DFT results

According to AM05, L12 TaRh₃ (Pm-3m, no. 221) has a D(E) averaged from about 0.4 eV below to about 0.4 eV above E_F of 0.611 states/eV per atom.

According to PBEsol, Sc₃BiSe₂ (Immm, no. 71) has a D(E) averaged from about 0.4 eV below to about 0.4 eV above E_F of 0.558 states/eV per atom.

At the MS-B86bl level, Co4Rh (I4/m) shows a D(E) averaged from about 0.4 eV below to about 0.4 eV above E_F of 0.810 states/eV per atom, a spin polarisation in the vicinity of the Fermi level of -53.89 % and a maximum atom-resolved spin moment of 1.909 μB.

According to r²SCAN, BaSrMgZnN (Pmm2, no. 25) (2/2 superlattice) has a D(E) averaged from about 0.4 eV below to about 0.4 eV above E_F of 0.621 states/eV per atom.

According to OFR2, W₄Cr (R-3m, no. 166) has a D(E) averaged from about 0.4 eV below to about 0.4 eV above E_F of 0.574 states/eV per atom.

At the rMS-RPBEl level, HfSnPb (C2/m) (2 + 2 superlattice) shows a D(E) averaged from about 0.4 eV below to about 0.4 eV above E_F of 0.421 states/eV per atom.

According to HISS, MnCu₅ (Amm2, no. 38) (remark: not the ground state) has a D(E) averaged from about 0.4 eV below to about 0.4 eV above E_F of 0.234 states/eV per atom, a spin polarisation in the vicinity of the Fermi level of -7.32 % and a maximum atom-resolved spin moment of 4.392 μB.

According to PBEsol, CoNiIr₄Si₄ (P-3m1, no. 164) (2/2 superlattice) has a D(E) averaged from about 0.4 eV below to about 0.4 eV above E_F of 0.359 states/eV per atom.